compound	space group	method	remark	computed energy difference ΔE (absorption onset minus band gap) [eV]	direct absorption onset at α = 10 μm⁻¹ [eV]	optical absorption coefficient for vertical transitions at a wavelength of 589 nm [per μm]	ideal solar cell efficiency for a 0.5 μm thick absorber with direct absorption only [%]
ZnAuO₂	No. 2	r²SCAN shifted to the HSE06 gap	-	0.45	3.13	0.00	14.3
C₂₂H₁₈N₄O₂	No. 2	r²SCAN+rVV10 shifted to the HSE06 gap	-	0.03	2.58	0.00	8.4
PrPm₂N₃	No. 164	r²SCAN shifted to the HSE06 gap	4f levels left out	0.15	0.80	24	17.0
Magnéli phase Ti₇O₁₃	-	r²SCAN+U shifted to the HSE06 gap	-	0.19	1.64	14	26.6
C₂₀H₃₆NiS₈	No. 2	r²SCAN+rVV10 shifted to the HSE06 gap	-	0.15	0.86	0.16	10.0
BaLaAuTeS₂	No. 63	r²SCAN+rVV10 shifted to the HSE06 gap	-	0.66	2.94	0.64	15.9
Ca₄SbAsI₂	No. 10	r²SCAN+rVV10 shifted to the HSE06 gap	-	0.47	2.64	0.86	19.1
Rb₂LiNp₂S₆	No. 12	r²SCAN+rVV10 shifted to the HSE06 gap	-	0.01	1.02	3.7	30.9